Simulation summary

According to r²SCAN+U, Cs2VF6 in Cmcm, #63 has a √⟨u²⟩ per Cartesian component for Cs at 298 K of 0.142 Å, a √⟨u²⟩ per Cartesian component for V at 298 K of 0.116 Å and a √⟨u²⟩ per Cartesian component for F at 298 K of 0.165 Å.
At the r2SCAN level, ZrMoP in P-62m, #189 shows an Eliashberg coupling constant λ of 0.28, a percentage of the electron-phonon coupling constant λ from the three lowest branches of 14 %, a SC transition temperature (Tc) of 0.00 K, an anisotropic superconducting transition temperature of 0.00 K, a Sommerfeld constant γ including the electron-phonon factor (1 + λ) of 3.5 mJ/(K² mol of formula units) and a sum of the spin-up and spin-down DOS at the Fermi energy of 0.38 per eV per atom.
According to r²SCAN+rVV10 and r²SCAN, CaZn2(BO3)2 in P-3, #147 has a frequency of the strongest IR mode of 1246 cm-1, an integrated intensity of the strongest infrared absorption band of 5258 km/mol, a sum of infrared (IR) band intensities of 7701 km/mol and a largest ω_LO among the polar modes of 1377 cm-1.
At the r²SCAN + spin-orbit coupling level, electrons as charge carriers in LiYSe2 in R-3m, #166 shows a (S²σ/τ)_max at T = 300 K of 12 ×10¹⁰ W/(m K² s), a (S²σ/τ)_max at T = 600 K of 32 ×10¹⁰ W/(m K² s) and a (S²σ/τ)_max at T = 900 K of 57 ×10¹⁰ W/(m K² s).
According to HSE06 + spin-orbit coupling, electrons as charge carriers in Mg2PdO4 in Imma, #74 has a Seebeck coefficient (1e+18 cm⁻³ doping, 900 K) of -737 μV/K, a Seebeck coefficient (1e+19 cm⁻³ doping, 900 K) of -539 μV/K, a Seebeck coefficient (1e+20 cm⁻³ doping, 900 K) of -343 μV/K and a Seebeck coefficient (1e+21 cm⁻³ doping, 900 K) of -162 μV/K.
According to r²SCAN + spin-orbit coupling, electrons in CsB3H8 in Cmcm has a Seebeck coefficient (1e+18 cm⁻³ doping, 300 K) of -530 μV/K, a Seebeck coefficient (1e+19 cm⁻³ doping, 300 K) of -335 μV/K, a Seebeck coefficient (1e+20 cm⁻³ doping, 300 K) of -166 μV/K and a Seebeck coefficient (1e+21 cm⁻³ doping, 300 K) of -105 μV/K.
According to PBEsol+U, Sr2Ru7O18 in P-1, #2 has a frequency of the strongest IR mode of 572 cm-1, an integrated intensity of the strongest infrared absorption band of 3678 km/mol, a sum of infrared (IR) band intensities of 33243 km/mol and a largest ω_LO among the polar modes of 777 cm-1.
At the r2SCAN level, PtGaTaO6 in P42nm, #102 (at T = 600 K) shows a κ_ph of 6.6 W/(m K), an isotope-pure lattice thermal conductivity (LTC) of 6.6 W/(m K), a lattice thermal conductivity at a crystallite size of 100 nm of 4.6 W/(m K), a lattice thermal diffusivity of 1.9 mm²/s, a C_V/V of 3.48 MJ/(m³ K) and a heat-capacity-weighted anharmonic linewidth (% of frequency) of 3.0.
According to r²SCAN + spin-orbit coupling, mobile holes (h⁺) in NaBaScSi2O7 in P21/m, #11 has a Seebeck coefficient (1e+18 cm⁻³ doping, 900 K) of 811 μV/K, a Seebeck coefficient (1e+19 cm⁻³ doping, 900 K) of 612 μV/K, a Seebeck coefficient (1e+20 cm⁻³ doping, 900 K) of 414 μV/K and a Seebeck coefficient (1e+21 cm⁻³ doping, 900 K) of 219 μV/K.
According to r2SCAN, BiCdS2Br in C2/m, #12 (at T = 300 K) has a median v_g (heat carriers, lowest-κ direction) of 1.0 km s⁻¹ and a median lifetime of the phonons responsible for heat conduction along the hardest heat-flow direction of 10 ps.
At the PBEsol + spin-orbit coupling level, ScPt5Si in P4/mmm, #123 shows a TCR at 300 K of 0.36 % per K, a 77 K resistivity of 2.5 μΩ cm, a 8 nm wire resistivity at 300 K along the best of three axes of 26 μΩ cm, a current-weighted carrier mean free path ℓ (300 K) of 15 nm, a Drude lifetime τ_D at T = 300 K of 22 fs and an electronic thermal conductivity from the Wiedemann–Franz law at 300 K of 52 W/(m K).
According to r²SCAN + spin-orbit coupling, KBa4Sb3O in I4/mcm, #140 (remark: The undoped crystal's own electrons and holes change the coefficient by 10 μV/K or more up to 10¹⁸ per cm³ at 900 K, and the second set's often at heavier doping and lower temperature too. Those values hang on the gap, and on giving electrons and holes the same relaxation time. r2SCAN usually makes a gap too narrow. HSE06 gives these bands a gap of 1.59 eV) has a σ/τ at zero doping and T = 600 K of 0.00013 ×10¹⁸ per Ω m s and a σ/τ at zero doping and T = 900 K of 0.011 ×10¹⁸ per Ω m s.